Calculated properties

At the r2SCAN meta-GGA level, InCrGeS₄ (P2/m) shows a calculated Eg^dir of 0.66 eV.

At the Boltzmann equation in PET-OMAD (on a structure that the potential relaxed and DFT didn't) level, BaSrMg₄N₄ (P-3m1) (temperature: 300) shows an average lattice thermal conductivity at 300 K from the Boltzmann transport equation with a machine-learned potential of 5.10 W m⁻¹ K⁻¹, a maximum directional lattice thermal conductivity κ_lat at T = 300 K (BTE with MLIP force constants) of 6.30 W m⁻¹ K⁻¹, a MLIP-BTE phonon thermal conductivity at 300 K, minimised over all directions of 2.60 W m⁻¹ K⁻¹, a lattice thermal conductivity anisotropy ratio κ_max/κ_min at 300 K (BTE, machine-learned potential) of 2.45, an average isotopically pure lattice thermal conductivity at 300 K (BTE, machine-learning potential) of 5.10 W m⁻¹ K⁻¹ and an average phonon linewidth as a percentage of frequency at 300 K from a BTE calculation with a machine learning potential (MLP) of 2.3 %.

At the r2SCAN meta-GGA level, 6H-PbI₂ shows a r2SCAN electronic dielectric constant of 5.62. Experiment gives PbI2 (2H, P-3m1) an electronic permittivity of 5.9 (along c).

At the r2SCAN+rVV10 level, Ca₃BiCl₃ (Pm-3m) shows a formation energy of -2.1 eV/atom.

At the the Bethe-Salpeter equation (on r2SCAN's bands) level, Rb₇Au₃W₂O₈ (Cm) shows a S1 exciton binding energy (BSE) of 1.393 eV, an E(first bright exciton) − E(S1) of 348 meV, a splitting between the lowest singlet and the first non-dark singlet of 0.000 meV, a total oscillator strength density of the lowest-lying bright exciton of 0.58 per nm³, a polarization-maximized oscillator strength of the lowest bright excitonic transition of 1.7 per nm³ and a singlet–triplet energy gap ΔEST of 621.4 meV.

At the r2SCAN meta-GGA level, MgTcB4 (Immm) shows a magnetic moment per atom of 0.0 μ_B/atom.

At the rev-vdW-DF2 level, GeBr3Cl (P63mc) shows a density of 3.44 g/cm3 and an E_compound − E_competing phases of 17 meV per atom.

According to r2SCAN+rVV10, CsPd₂Se₃ (R-3m) has a magnetic moment per atom of 0.0 μ_B/atom.